carbon interstitial (C_i) in the vicinity of the SiO2–4H-SiC(1-100) interface, in a-SiO2, 1.0 Å from interface 1, nearest neighbours 1 C + 1 O (q = +2) and 1 O (q = -2) by HSE06 (remark: one site in one model; its rebonding leaves an atom further out short of a bond) -> net spin magnetic moment in charge state 0 0.00 Bohr magnetons, C–O bond length, the shortest bond of the C atom, in charge state 0 1.133 Å, IAO charge of the C atom, charge state 0 0.55 e
slab of Si0.5Ge0.5(100)-(2×1) with one Cl at each end of every surface dimer, one impact of a neutral 25 eV Kr atom, 0° incidence (along the normal), aimed 0.1 Å from the top Si atom, passing an Cl 1.9 Å above the top at 0.64 Å and an Si at the top at 0.10 Å, slab temperature 0 K, depths from the uppermost host atom, positive into the slab by r2SCAN molecular dynamics (remark: one trajectory, not a mean) -> projectile d_NN (t = 1.3 fs) 3.81 Å, projectile d_NN (t = 9.8 fs) 3.17 Å, projectile d_NN (t = 18.5 fs) 2.55 Å, projectile d_NN (t = 27.5 fs) 2.03 Å, projectile d_NN (t = 33.7 fs) 1.90 Å, projectile d_NN (t = 40.4 fs) 2.06 Å
CH3N(CH3)CH2CHN(CH3)CH3* → CH3N(CH3)CH2CH* + N(CH3)2* on Co/Si-terminated CoSi2(110) by optB88-vdW//rev-vdW-DF2 (remark: not checked against measurements) -> Δ_rE for separately adsorbed species -0.89 eV
Ru [P6_3/mmc], pair of substitutional molybdenum (replacing ruthenium) and interstitial hydrogen atoms, separated by 3.31 Å, 3 host atoms adjacent to both, 6 Ru around H, 96-site supercell by r²SCAN -> excess relaxation volume of the pair over the two separated defects combined -0.1 Å3, max. displacement of a matrix atom 0.04 Å, Mo Bader charge 0.83 e, shortest Mo-Ru interatomic distance 2.65 Å, offset Δr(Mo) from the lattice site 0.01 Å, H Bader charge -0.20 e
hydroxylated α-Al2O3(0001), with 15.3 bridging OH per nm², reaction O-H* + VO(OiPr)3 → O-VO(OiPr)2* + iPrOH (first ligand exchange), 1.37 nm² cell by HSE06-D3(BJ)//r2SCAN+rVV10 (remark: not checked against measurements) -> ΔE_ads before reaction (negative if bound) -1.64 eV, energy change on going from the separated reactants to the separated products -0.81 eV, reaction energy at the most stable site found, from separated reactants to separated products -0.95 eV, reaction energy from separated reactants to adsorbed products, before desorption -1.03 eV, product desorption energy 0.22 eV
clean m-HfO2(001), Ru atom (bonded to 7 C, and to O of the surface) of intact adsorbed Ru(EtCp)2, adsorbate coverage of 0.95 per nm² by PBEsol ΔSCF on r2SCAN+rVV10 geometries (remark: its lab check passed, but had no case like this; the surface is metastable, as it has a lower form; partly dissociated, with a bond stretched by over 18%; its calibration, in a metal, may not carry over; a bond of the surface opens; less sure for a transition metal in a compound) -> Ru 3d5/2 core-level binding energy (CLBE, from the surface's pre-adsorption vacuum level, aligned to one measured peak) 285.88 eV
formation of a CH3C(CH2)(CH3)N ligand from surface-bound Mo((CH3)3CN)2(N(CH3)2)2 with loss of H*, giving Mo(CH3C(CH2)(CH3)N)((CH3)3CN)(N(CH3)2)2* on Mo(321) with a 5.4 Si/nm² precoverage, supercell area of 1.67 nm² by optB88-vdW//rev-vdW-DF2 (remark: the same calculation in rev-vdW-DF2 missed its lab check on clean surfaces' barriers; the clean surface was searched harder than the layer) -> ΔΔE_TS (covered − clean, each vs. gas phase) 1.89 eV
amorphous In-Ga-O with In:Ga = 1:2, O atom (bonded to 3 Ga; 3.86 Å from the defect) at interstitial H (charge -1; as a hydroxyl; nearest metals Ga at 2.4 Å, Ga at 2.5 Å, Ga at 2.6 Å, Ga at 2.6 Å and In at 2.8 Å) by HSE06 on r2SCAN geometries (remark: such values missed their lab check; a learned potential made the glass; metals trap two of the electrons, and in HSE06 such forms are almost never as stable as charge +1; includes a lasting rearrangement of the glass) -> ¹⁷O quadrupole coupling C_Q (eQV_zz/h) 5.66 MHz